Crystal & Symmetry & Case & Functional & Result \\
\hline
AlCo2Mo2 & Immm & - & PBEsol & lowest q = 0 optical phonon frequency ν_opt (minus sign if imaginary) 55.94 cm-1 \\
C10H14O4Pt & P-1 & P = 4 GPa & rev-vdW-DF2 & electron band mass 2.08 m0 \\